alpha-PbO in P4/nmm by r2SCAN+rVV10 -> crystallographic density Dx 9.34 g/cm^3, formation energy ΔEcp relative to the most competing phases -197 meV per atom, atomization energy per atom 4.25 eV per atom [observed: density 9.13 g/cm³ (α), cohesive energy 3.4214 eV per atom (red, 0 K)]